When tetragonal RbKCu2C4 (P-4m2, No. 115) (at 2 GPa) is calculated with HSE06 hybrid DFT, the mean electron effective mass is 0.40 electron masses.